{"compound": "La2Ag3InAl4", "space_group": "P-4m2", "system": "substitutional Mg impurity at the Ag site (5-fold site), 1 in 12", "method": "GGA-PBEsol", "ΔE_sub [eV]": 0.9}